Compound & Symmetry & System & Theory & Remark & Result \\
\hline
a-InGaZnO4 model prepared by cooling at 270 K/ps & - & O atom (neighbours Ga at 1.87 Å (which has 4 O), In at 2.15 Å (4 O), In at 2.15 Å (5 O); 2.56 Å from the defect) at an O vacancy holding two H (charge 0; as two H on metals; the missing O was bonded to 2 In, 1 Ga and 1 Zn; nearest metals Ga at 1.8 Å, In at 2.2 Å, In at 2.3 Å, Zn at 2.3 Å and In at 3.6 Å) & HSE06 on r²SCAN geometries & such values missed their lab check; a learned potential made the glass & ¹⁷O quadrupolar coupling constant C_Q 7.07 MHz; EFG tensor asymmetry 0.19 \\
gaseous VO2(OH) & - & name: hydroxodioxovanadium & binary-encounter-Bethe (BEB) theory on Hartree-Fock orbitals with an ωB97M-V threshold & not checked against measurements; its ionization threshold is unsure; Hartree-Fock's electronic state may differ from DFT's & maximum total EI cross section 7.32 Å²; electron kinetic energy at the ionisation cross-section peak (E_peak) 101 eV \\
ordinary Si-Si bond near the interface between SiO2 and Si(001) (model 3) & - & 1.5 Å deep in the Si from interface 1, site with 1 O and 3 Si bonds & TASK & one site in one model; one charge is only metastable; the same calculation in HSE06 missed its lab check & thermodynamic transition level ε(+2/0) relative to the Si valence band maximum -1.11 eV \\
hexagonal GaN & P63mc & Ga-site Al at an a-type TED, Burgers vector 1/3⟨11-20⟩, line along [0001], glide plane (1-100), core structure: 5/7 ring, one defect per 10.4 Å of line & HSE06 on r²SCAN geometries & not checked against measurements & equilibrium charge state q at the dislocation core for E_F = E_VBM + 51% of E_g 0.00 e; most stable charge state in the bulk with the Fermi level 51% of the way up the gap 0.00 e \\
Ca_Hf at the 180° domain wall on (010) in polar orthorhombic Hf0.5Zr0.5O2 (space group Pca2_1) & - & Pbca-like wall with tetragonal mode reversed and polar layers in registry, layered cation order along c, q = -2, defect at (0, 0, 0) in the nonpolar parent cell, one defect per 53 Å² of wall & r²SCAN on r²SCAN+rVV10 geometries & not checked against measurements; uncorrected for its images' field, which can attract the wall & E_b to the domain wall (positive if attractive) 0.073 eV; defect energy offset between the two domains, magnitude 0.000 eV \\
gas-phase ion-pair formation e⁻ + SeH(NEtMe) → SeH⁻ + NEtMe⁺ (rearranged) + e⁻ & - & - & B2GP-PLYP-D3(BJ)//ωB97X-D3(BJ) & not checked against measurements & thermochemical threshold at 0 K 5.09 eV \\
YOF⁻(g) → YO(g) + F⁻(g) & - & - & ωB97M-V//ωB97X-D3(BJ) & not checked against measurements & dissociation energy at 0 K 3.79 eV \\
the aqueous reaction HCl + Ge(OH)2(GeH3)2 → GeH4 + GeCl(OH)2(GeH3) & - & undissociated molecules at 1 mol/L in pure water, no explicit solvent & r²SCAN-D4/SMD//B3LYP-D4 & checked against only a few measurements & Δ_rG(25 °C) -63.3 kJ/mol \\
Mo(C6H6)2/Mo(111) & - & - & detailed balance with unit sticking on rev-vdW-DF2 & this method missed its lab check on binding energies & log10(k_des/s⁻¹) at 200 °C 0.9; log10(k_des/s⁻¹) at 300 °C 3.6; log10(k_des/s⁻¹) at 400 °C 5.4 \\
free-standing (001) slab of monoclinic (P21/c) ZrO2 with 6 cation layers & - & 2×1 surface cell, no adsorbates & HSE06 on r²SCAN+rVV10 geometries & not checked against measurements; the k-mesh can miss a band edge & EA (bulk band edge, mean of both faces) 3.85 eV \\
pair of neutral Sr and Hf atoms in vacuum & - & energies in the center-of-mass system, collision at zero impact parameter, lowest state found & scalar-relativistic r²SCAN & not checked against measurements; lacks spin-orbit coupling, which matters here & r_min(E = 1 eV) 2.290 Å; r_min(E = 3 eV) 2.057 Å; r_min(E = 10 eV) 1.764 Å; r_min(E = 30 eV) 1.485 Å; r_min(E = 100 eV) 1.187 Å \\
the gas-phase dissociation MgH(NHMe) → Mg(NHMe) + H & - & - & B2GP-PLYP-D3(BJ)//ωB97X-D3(BJ) & not checked against measurements & 0 K bond dissociation energy 2.86 eV \\
cubic Cu & Fm-3m & W solute atom at the (111) surface, substitutional W on a first-layer Cu site at the terrace center, unreconstructed (557) with {100}-microfaceted (A) steps, terrace width 12.4 Å, W spacing 7.6 Å parallel to the step & RPBE on rescaled PBEsol geometries & - & μ(W) 0.3 Bohr magnetons \\
amorphous In-Ga-Zn-O (In:Ga:Zn = 2:1:1) & - & In atom (bonded to 5 O and 1 H; to 6 O without the defect; 1.94 Å from the defect) at an O vacancy holding two H (charge +2; as one H on metal and a hydroxyl; the missing O was bonded to 3 In; nearest metals In at 1.9 Å, In at 2.1 Å, In at 2.3 Å, In at 3.1 Å and Ga at 3.3 Å) & DFT-r2SCAN & not checked against measurements; a learned potential made the glass; without the cell's charged background, about 0.2 eV higher per unit of positive charge; with the core hole its sign may differ & initial-state chemical shift of the In 1s binding energy from its mean in the defect-free film 0.07 eV; In 1s binding energy shift in the initial-state approximation, relative to the same atom without the defect 0.80 eV \\
H-terminated Si(111) (one H per surface Si atom) & - & etch step (*Si)SiHCl2 + H2O(g) → *SiH + SiHCl2(OH)(g) (H2O breaking the last Si-Si back bond), A_cell = 1.15 nm² & HSE06-D3(BJ)//r²SCAN+rVV10 with a CCSD(T) cluster correction & not checked against measurements & initial-state adsorption energy E_ad (negative for binding) -0.17 eV; net energy change from isolated reactants to isolated products -0.65 eV; reaction energy from separated reactants to adsorbed products -0.90 eV; E_des of the gaseous product 0.25 eV \\
a-GaZnO (Ga:Zn = 5:1) & - & O atom (bonded to 2 Ga and 1 Zn; 3.74 Å from the defect) at interstitial H (charge -1; as a hydroxyl; nearest metals Ga at 2.3 Å, Ga at 2.4 Å, Ga at 2.4 Å, Ga at 2.9 Å and Ga at 3.0 Å) & LAK on r²SCAN geometries & such values missed their lab check; a learned potential made the glass; metals trap two of the electrons, and in HSE06 such forms are almost never as stable as charge +1 & ¹⁷O quadrupolar coupling constant C_Q 4.57 MHz \\
gaseous InMe2(NSi2H6) & - & name: (disilylamido)dimethylindium & binary-encounter-Bethe (BEB) theory on Hartree-Fock orbitals with an ωB97M-V threshold & not checked against measurements & total electron-impact ionization cross section at 10 eV 0.171 Å²; total electron-impact ionization cross section at 12 eV 0.809 Å²; total electron-impact ionization cross section at 15 eV 2.81 Å²; total electron-impact ionization cross section at 20 eV 7.57 Å²; total electron-impact ionization cross section at 30 eV 14.0 Å²; total electron-impact ionization cross section at 50 eV 19.0 Å² \\
interstitial oxygen near the interface between amorphous HfO2 and the underlying amorphous InGaZnO4 & - & z = 3.9 Å into a-HfO2 (z = 0 at interface 1), bonding neighbors: q = +2, 3 Hf + 1 O, and q = -2, 3 Hf & DFT-r2SCAN & one site in one model; not converged with the cell's size; the same calculation in HSE06 missed its lab check & effective Hubbard correlation energy U of the defect at charge +1 0.80 eV; effective Hubbard correlation energy U of the defect at charge 0 0.81 eV \\
aqueous-phase Si-C bond scission by acidic hydrolysis (H3O⁺) in the Si(OH)3-CH2SiH3 cluster model of SiC or SiCO & - & microsolvated by 2 additional H2O, c(etchant) = 1 mol/L, dissociative path & DLPNO-CCSD(T)/CBS//B3LYP-D4 plus ωB97M-V/SMD solvation & this method missed its lab check; probably too high, as the hydronium must stay beside the bond & G_rel of the reactant complex (RC) at 25 °C, with the infinitely separated reactants set to zero 27.6 kJ/mol; free energy ΔG at 25 °C of the first activated complex, for transfer of H, taking the separated reactants as zero 155.7 kJ/mol; relative Gibbs free energy of Int1 (bond unbroken, 25 °C, separated reactants = 0) 126.2 kJ/mol; ΔG of IM2 relative to isolated reactants at 25 °C (bond broken, vacated site empty) 103.6 kJ/mol; Gibbs energy of the third activated complex (Si-O bond forming) minus the summed Gibbs energies of the individual reactants at 25 °C 120.8 kJ/mol; free energy of the product complex with respect to the isolated reactants at 25 °C -48.0 kJ/mol \\
H-terminated Ge(110) (one H per surface Ge atom) & - & etch step (*Ge)(*GeH)2GeH + H2O(g) → (*Ge)(*GeH)2Ge(OH) + H2(g) (H2O replacing H), A_cell = 1.36 nm² & HSE06-D3(BJ)//r²SCAN+rVV10 & its k-points omit Γ, so the gap may be too wide & E_LUMO − E_vac of the slab (after the step, any gaseous product desorbed) -2.84 eV \\
an adatom of Te on free-standing monolayer GaTe & - & - & dielectric-dependent range-separated hybrid r²SCAN & such values missed their lab check & E(-/2-) - E_VBM 3.07 eV; E_CBM - E(-/2-) -0.24 eV; (-1/-2) transition level referenced to vacuum -3.02 eV \\
amorphous In-Ga-Zn-O (In:Ga:Zn = 4:1:1) & - & O atom (bonded to 2 In, 1 Ga and 1 Zn; 3.73 Å from the defect) at an O vacancy (charge 0; the missing O was bonded to 4 In; nearest metals In at 1.7 Å, In at 1.9 Å, In at 2.4 Å, In at 2.7 Å and In at 3.5 Å) & DFT-r2SCAN & such values missed their lab check; a learned potential made the glass & ¹⁷O quadrupolar coupling constant C_Q -1.36 MHz; EFG tensor asymmetry 0.16 \\
product complex of the gas-phase reaction Mo(N(CH3)2)4 + SiH3NHSiH3 → Mo(N(SiH3)2)(N(CH3)2)3 + HN(CH3)2 & - & singlet; second reactant: a molecular model of an imide bridge; surface modeled: silicon nitride & PBE0-D3(BJ)//ωB97X-D3(BJ) & not checked against measurements & enthalpy relative to the separated reactants at 298 K -23.1 kJ/mol \\
wurtzite GaN with Mg on 8.33% of the cation sites and Si on 8.33% of the cation sites & - & (0001) film at -2% biaxial strain, one quasi-random Ga40Mg4Si4N48 cell, single domain & r²SCAN+rVV10 & - & e33^clamped-ion -0.86 C m⁻²; internal-strain contribution to the piezoelectric constant e33 1.43 C m⁻²; clamped-ion elastic constant C33 500 GPa \\